Computed values

TaI5 on hydroxylated α-cristobalite SiO2(101) with 4.9 Q3 silanols per nm², adsorbed without dissociation, 0.61/nm²
functional: HSE06-D3//r2SCAN+rVV10
remark: the same calculation in r2SCAN+rVV10 missed its lab check
E_ads (negative for stable adsorption): -1.44 eV